Calculations on CaNiGa6 (P4/mmm) with MACE-MPA-0 (machine-learned potential) yield an E_form of -0.4 eV atom⁻¹. Calculations on MnPd (P4/mmm) (+3% biaxial strain in the (001) plane, other dimensions held) with PBEsol+DMFT (remark: not the ground state) yield a largest screened d-shell local moment in the paramagnetic phase of 4.005 Bohr magnetons and a largest instantaneous d-shell magnetic moment of 4.080 Bohr magnetons. With PBEsol+DMFT, we obtain for Ni2GeS4 (Fd-3m) (+1.5% biaxial strain in the (001) plane) a theoretical band gap of 0.0 eV. Calculations on As1 La1 O3 (R3m) (constrained to the LuAsO₃ lattice) with HSE06 yield a theoretical direct band gap of 5.043 eV, a c11 of 161.4 GPa, a c12 of 247.4 GPa, a c13 of 117.9 GPa, a c33 of 26.70 GPa and a c44 of -7.76 GPa. Calculations on the lead niobium sulfide PbNb₆S₁₆ (Amm2) (external pressure of 2 GPa) with SCAN+rVV10 yield a density of states within about 0.4 eV of the Fermi energy of 0.265 states/eV per atom. With PBEsol, we obtain for the hafnium tantalum tungsten nitride Hf₃Ta₂WN₆ (P3m1) (uniaxially strained by -1.5% along [11-20]) a density of states within about 0.4 eV of the Fermi energy of 0.313 states/eV per atom, a strain energy E_s of 3.566 meV per atom and a σ (uniaxial, tension positive) of -7.357 GPa. With r2SCAN, we obtain for ZrAu3 (Pmmn) (-1.5% biaxial strain in the (010) plane) an atomic volume of 18 Å³ per atom. With PBEsol, we obtain for the gadolinium yttrium aluminum oxide GdY₃Al₄O₁₂ (Pm) an E_form of -3.4 eV atom⁻¹. With r2SCAN, we obtain for Hg1 Li2 S3 Se1 Si1 (Cm) (Cm ordering, 50% unlike pairs) an atomic volume of 22 Å³ per atom. With HSE06+D3, we obtain for CTe2 (P42/mnm) (at 1 GPa) a lattice parameter a of 6.715 Å, a c of 4.517 Å, a D_calc of 4.357 g/cc, an average nearest-neighbor distance of 1.895 Å, a smallest first-neighbour distance of tellurium of 1.895 Å and a distance from Te to its farthest first-shell neighbor of 1.895 Å. With mBEEF, we obtain for the magnesium mercury zinc telluride MgHg₂ZnTe₄ (R3m) (R3m ordering, 10% unlike pairs) (remark: doubtful: it includes the strain energy of another functional's geometry) an E_form of -0.5 eV atom⁻¹. With PET-OMat-S (machine-learned potential), we obtain for the iron boride Fe₃B (I-42m) (remark: without LO-TO splitting) a maximum zone-center phonon frequency (no LO-TO splitting) of 560 cm-1. Calculations on CdZnTe2 (P-4m2) (+1% uniaxial strain along [110]) with HSE06 yield a theoretical band gap of 1.7 eV. Calculations on C₂H₆Mg (P2₁/c) with HSE06+D3(BJ) yield an average electron effective mass of 0.44 m0. Calculations on the barium calcium tin oxide BaCaSn₂O₆ (R32) with SevenNet-l3i5 (machine-learned potential) yield an atomic volume of 14 Å³ per atom. Calculations on H2 K1 O6 Rb1 S2 (P1) (+3% uniaxial deformation along [001], cell otherwise fixed) with PBEsol yield a theoretical band gap of 4.8 eV.